formula; symmetry; functional; result
LaFe2AsN; Cmcm; r²SCAN; volume 15.5 Å³ per atom
Ba3SiO; C2/c; r2SCAN+rVV10; "density 4.17 g/cm³; energy above competing phases 160 meV/atom; cohesive energy 4.16 eV/atom"
Li₃NiFeSc₃O₈; #5; r2SCAN+U; formation energy -2.81 eV per atom
Tl₂ThI₆; #15; r2SCAN+rVV10; formation energy -1.10 eV per atom